formula  case  functional  remark  result
bare monoclinic HfO2(-111)  surface Hf atom (bonded to 6 O, and to O of the adsorbate; 1.2 Å below the adsorbate-free surface's top heavy atom) beside reacted H2O (split into OH (on Hf) and H (on O)), coverage 0.76 per nm²  HSE06 ΔSCF on r²SCAN+rVV10 geometries  its lab check passed, but had no case like this; its calibration, in a metal, may not carry over; other products may be lower; less sure for a transition metal in a compound  Hf 4f7/2 binding energy (referenced to the vacuum level of the adsorbate-free surface, calibrated to one measured line) 21.37 eV
Σ3 (110) twist grain boundary in fcc Rh  -  DFT-r2SCAN  -  distance from the centre of the largest interstitial void to the nearest atomic nucleus 2.05 Å
dissociative electron attachment to gas-phase RhBr₄ yielding Br⁻ and RhBr₃  -  B2GP-PLYP-D3(BJ)//ωB97X-D3(BJ)  not checked against measurements; a ground state's spin is unsure  thermochemical reaction threshold ΔE(0 K) -1.44 eV
O-transfer step from adsorbed CHCO to the Ru(0001) surface, CHCO* → CHC* + O*  -  rev-vdW-DF2  -  C–O distance in the transition state, breaking bond 1.81 Å; magnitude of the imaginary vibrational wavenumber at the saddle point, slab kept rigid 529 1/cm; Bader charge on the adsorbate in the transition state (net) -1.15 e; zero-point energy correction to the forward activation energy -0.04 eV
decomposition of chemisorbed or physisorbed Ti(NH₃)Cl₄ to surface-bound Ti(NH₃)Cl₃ and Cl on N/Ti-terminated TiN(100)  -  harmonic transition-state theory on optB88-vdW//rev-vdW-DF2  the same calculation in rev-vdW-DF2 missed its lab check on barriers  log10 k_fwd (s⁻¹) at 200 °C 2.3; log10 k_fwd (s⁻¹) at 300 °C 4.1; log10 k_fwd (s⁻¹) at 400 °C 5.3
gas-phase reaction HfCpCl3 → HfCl3 + Cp  -  r²SCAN-D4//PBE0-D3(BJ)  not checked against measurements  bond dissociation enthalpy at 298 K 411.5 kJ/mol
Mg in place of one Al atom 4.7 Å below the Al(111) surface  -  rev-vdW-DF2  this method missed its lab check on pure metals  energy to replace one aluminum atom with magnesium using the elemental solids as reservoirs 0.06 eV
amorphous Ga-Zn-O with Ga:Zn = 2:1  O atom (bonded to 1 Ga and 3 Zn; 3.87 Å from the defect) at an O vacancy holding two H (charge +2; as one H on metal and a hydroxyl; the missing O was bonded to 3 Ga; nearest metals Ga at 1.6 Å, Ga at 2.0 Å, Ga at 2.7 Å, Ga at 3.4 Å and Ga at 3.4 Å)  DFT-r2SCAN  such values missed their lab check; a learned potential made the glass; includes a lasting rearrangement of the glass  ¹⁷O QCC (C_Q) 4.78 MHz; asymmetry parameter of the nuclear quadrupole interaction 0.62